Sr3GaNbO7 [I4mm]
functional: GGA-PBE
remark: doubtful: it includes the strain energy of another functional's geometry
E_f: -2.75 eV per atom

Sn4SSe3 [Cm]
functional: r2SCAN+rVV10
remark: doubtful: the k-mesh, or the interpolation on it, may be too coarse
E_f: -0.49 eV per atom

SnSi9 [I-4]
functional: revPBE
remark: doubtful: it includes the strain energy of another functional's geometry
E_f: 0.06 eV per atom

Mg2GeSiO6 [R3]
functional: SevenNet-0+D3(BJ) (machine-learned potential)
E_f: -2.55 eV per atom

TaNbBi2 [Pc]
functional: LAK
remark: doubtful: it includes the strain energy of another functional's geometry
E_f: 0.64 eV per atom

Sn2Pd3Ge [R-3m]
functional: GGA-PBEsol
remark: doubtful: it includes the strain energy of another functional's geometry
E_f: -0.34 eV per atom

TaPdGe [P-62m]
functional: GGA-PBE
E_f: -0.33 eV per atom

InGaAs2 [P3m1]
functional: PET-OMAD-S (machine-learned potential)
E_f: -0.22 eV per atom

AlAsO4 [I-4]
functional: r²SCAN
remark: doubtful: it includes the strain energy of another functional's geometry
E_f: -2.10 eV per atom
observed: AlAsO4 (P3121): formation enthalpy = -1431.1 kJ/mol (298.15 K)

NaBaSnBiO6 [F-43m]
functional: GGA-PBE
E_f: -1.58 eV per atom

SbVSe4 [P-6m2]
functional: optB88-vdW
remark: doubtful: it includes the strain energy of another functional's geometry
E_f: -0.24 eV per atom

RuCuAl2 [Cmmm]
functional: LDA
E_f: -0.25 eV per atom

CoNi2Sn6 [Immm]
functional: vdW-DF-cx
remark: doubtful: it includes the strain energy of another functional's geometry
E_f: -0.12 eV per atom

SnNbS2Se2 [P3m1]
functional: PBE+D3(BJ)
E_f: -0.66 eV per atom

TiTeSe [P3m1]
functional: optB88-vdW
E_f: -0.97 eV per atom

Ti4S7Se [Pm]
functional: GGA-PBE
remark: doubtful: it includes the strain energy of another functional's geometry
E_f: -1.25 eV per atom